Computed values

DFT (r2SCAN) predicts that GaScZn4 [P6/mmm, #191] has a Re(ε) at 633 nm of -10 and an ε2 at 633 nm of 23.
DFT (r2SCAN) predicts that GeLa2Pd4Zn3 [P-4m2, #115] has a Re(ε) at 633 nm of -6.9 and an ε2 at 633 nm of 16.